{"compound": "intermetallic BaSrCa₂", "space_group": "#63", "method": "r²SCAN", "volume per atom [Å3/atom]": 52.0}
{"compound": "intermetallic Y₃Ga₅", "space_group": "#63", "method": "r²SCAN", "volume per atom [Å3/atom]": 21.1}